alpha-alumina in #167, complex of a nitrogen dopant on an oxygen site and a silicon dopant on an aluminum site (N_O–Si_Al), q = -1, S = 1/2, approximately C1 symmetry by HSE (remark: this charge is never the stable one) => combined contribution of all aluminum atoms to the net spin magnetisation 0.04 electrons, combined contribution of all nitrogen atoms to the net spin magnetisation 0.04 electrons, combined contribution of all oxygen atoms to the net spin magnetisation 0.39 electrons, combined contribution of all silicon atoms to the net spin magnetisation 0.53 electrons
polar o-Hf₀.₇₅Zr₀.₂₅O₂ with 3.12% of the cations replaced by Ba and 1.56% of the O sites left vacant as compensation, stress-free, one Hf₂₃Zr₈BaO₆₃ SQS, homogeneous ferroelectric reversal along the tetragonal-mediated path by LDA (remark: the same calculation in r2SCAN+rVV10 missed its lab check; real films switch at far lower fields) => intrinsic Ec from the steepest slope of the path (forward) 13.2 MV/cm, homogeneous-switching coercive field from the path's steepest slope, backward 7.3 MV/cm
amorphous ZrO2 on amorphous Al2O3, O atom (bonded to 3 Zr at 2.04 to 2.30 Å; 1.7 Å from the defect's centre; 5.6 Å into the amorphous ZrO2 from the interface) at an O vacancy (charge +2; 5.6 Å into the amorphous ZrO2 from the interface) in a stack by HSE06 ΔSCF (remark: atoms' shifts narrowly missed their lab check; one small model of the interface; includes a wider rearrangement of the stack) => O 1s CLS vs. the same atom with the defect absent -0.21 eV
initially unpassivated ZrN(100) with oxygen adsorbed to an areal density of 7.2 atoms/nm², in-plane supercell area: 0.84 nm2 by RPBE//r²SCAN+rVV10 (remark: a rebuilt layer, which a real surface needn't reach; the slab may be too thin) => work function Φ 3.84 eV, work function change relative to the unmodified surface 1.71 eV